Simulation summary

According to PBE, ScBN2 (space group C2/m, #12) (under biaxial strain of +2.4% in the (001) plane) has a calculated band gap of 0.0 eV.

At the WC level, rhombohedral Al4C3 (space group R-3m) (+3% biaxial strain in the (0001) plane) shows a calculated band gap of 1.2 eV. As measured, unstrained Al4C3 (R-3m) has a band gap of 2.0 eV (approximate value).

At the PBE level, CrSnO3 (space group R3, #146) (remark: not the ground state) shows a calculated band gap of 0.0 eV.

At the GW (G0W0@PBEsol) level, Ge3Si (space group P3m1) shows a calculated band gap of 0.7 eV.